We ran r²SCAN on BaN2OU in P4/mmm and found that its ΔE(VB1–VB2) is 1.37 eV. We ran r2SCAN+rVV10 on CaCl6NaRh in P-31c and found that its ΔE(VB1–VB2) is 0.00 eV. When K2CdSi in Cmcm is calculated with r²SCAN, the ΔE(VB1–VB2) is 0.73 eV. When AuClCs2 in Cmcm is calculated with r2SCAN+rVV10, the ΔE(VB1–VB2) is 2.24 eV. When Rb3Sc3Se8Ti in R-3m is calculated with r2SCAN+rVV10, the ΔE(VB1–VB2) is 0.00 eV. When C11H14ClNO3S in P-1 is calculated with r2SCAN+rVV10, the ΔE(VB1–VB2) is 0.00 eV. We ran r²SCAN on MgNa2O12Si5 pyroxene and found that its ΔE(VB1–VB2) is 0.00 eV. We ran r2SCAN+rVV10 on K3PmHo2Se6 in C2/m and found that its ΔE(VB1–VB2) is 0.00 eV. We ran r2SCAN+rVV10 on Er2PoS2 in Immm and found that its ΔE(VB1–VB2) is 0.45 eV. When Al2CaO8Si2 in P-1 is calculated with r²SCAN, the ΔE(VB1–VB2) is 0.01 eV. When AgMgRbS2 in Cmme is calculated with r2SCAN+rVV10, the ΔE(VB1–VB2) is 0.68 eV. We ran r2SCAN+rVV10 on AcNd2Rb3Se6 in C2/m and found that its ΔE(VB1–VB2) is 0.00 eV. When BiIr2SbZr2 in Pm is calculated with r²SCAN, the ΔE(VB1–VB2) is 0.00 eV. When CoCsH6Mg in P312 is calculated with r²SCAN, the ΔE(VB1–VB2) is 0.01 eV. When Ge2O8ScTa in I-4m2 is calculated with r²SCAN, the ΔE(VB1–VB2) is 0.08 eV. We ran r²SCAN on AlF6Ir in R-3 and found that its ΔE(VB1–VB2) is 0.00 eV. When Ca3SnTe4 in P4/mmm is calculated with r2SCAN+rVV10, the ΔE(VB1–VB2) is 1.49 eV. When FrOH·H2O in Amm2 is calculated with r²SCAN, the ΔE(VB1–VB2) is 0.25 eV. We ran r²SCAN on F6Fr2Th in P-62m and found that its ΔE(VB1–VB2) is 0.00 eV. When CdCl3H4N in Pnma is calculated with r2SCAN+rVV10, the ΔE(VB1–VB2) is 0.00 eV. We ran r²SCAN on RuS2 in Pnnm and found that its ΔE(VB1–VB2) is 0.00 eV. When SnNb(PO4)3 in R3c is calculated with r²SCAN, the ΔE(VB1–VB2) is 0.04 eV. We ran r²SCAN on B3HO11Zn6 in R3c and found that its ΔE(VB1–VB2) is 0.00 eV. We ran r2SCAN+rVV10 on ordered Cs1.5K0.5Se in P-4m2 and found that its ΔE(VB1–VB2) is 0.04 eV. When Bi5La3O12 in I-43m is calculated with r²SCAN, the ΔE(VB1–VB2) is 0.00 eV. We ran r2SCAN+rVV10 on Ra3S4Sr in Cmmm and found that its ΔE(VB1–VB2) is 0.00 eV. We ran r2SCAN+rVV10 on Bi4SnSe7 in P-3m1 and found that its ΔE(VB1–VB2) is 0.12 eV. We ran r²SCAN on O3W in P4/nmm and found that its ΔE(VB1–VB2) is 0.30 eV. We ran r2SCAN+rVV10 on BCsK2P2 in C2/c and found that its ΔE(VB1–VB2) is 0.11 eV. When C17H14AgClN2O5 in P21/m is calculated with r2SCAN+rVV10, the ΔE(VB1–VB2) is 0.09 eV. When BiO2SY in P3m1 is calculated with r²SCAN, the ΔE(VB1–VB2) is 0.44 eV. When B12Cl12Cs2 in R-3 is calculated with r²SCAN, the ΔE(VB1–VB2) is 0.03 eV.